Simulation summary

DFT-PBEsol gives C2HfTa in P4/nmm, no. 129 (remark: without LO-TO splitting) a highest Γ-point phonon frequency of 628 1/cm.

DFT-PBEsol gives marcasite-type FeSe2 (-1.2% biaxial strain in the (100) plane) (remark: without LO-TO splitting) a highest Γ-point phonon frequency of 335 1/cm.